| Compound | System | Method | Remark | Result |
|---|---|---|---|---|
| amorphous Al2O3 with 7.2 OH per nm² | tricarbonyl(trimethylenemethane)ruthenium adsorbed on a full inhibitor layer of ethanol (bound by EtOH + OH* → C2H5O* + H2O; 5.4 per nm²), less one molecule per cell,, 1.11 nm² cell | optB88-vdW//r2SCAN+rVV10 | not checked against measurements; one patch of a glass that a learned potential made; the slab has a lower form | E_ads of the molecule (negative = bound) -0.94 eV |
| amorphous-phase InGaZnO4 | O atom (neighbours Ga at 1.93 Å (which has 5 O), In at 2.16 Å (6 O), In at 2.20 Å (6 O)), sample 4, generated by quenching, no defect introduced, smeared by 1 eV, energy axis anchored to the peak position measured for ZnO | r2SCAN with a full core hole | not checked against measurements; a learned potential made the glass | σ_peak (O K-edge absorption, 1st of 3 peaks) 1.22 Mb; σ_abs at O K-edge peak 2 of 3 0.68 Mb; O K-edge XAS peak height (absolute cross section, 3rd of 3 peaks) 0.65 Mb |